Simulation summary

Li2RhAl (space group F-43m) (+1.2% uniaxial strain along [110]) was studied in r2SCAN meta-GGA, where its DOS near EF (about ±0.2 eV) equals 0.315 states/eV per atom, its mean carrier speed at the Fermi energy equals 8.217 10⁵ m/s, its energy relative to the unstrained structure equals 0.678 meV per atom and its σ_uniaxial (tensile > 0) equals 1.478 GPa.
Within DFT-LDA, SnAu2 (space group #194) is found to have a DOS near EF (about ±0.2 eV) of 0.347 states/eV per atom.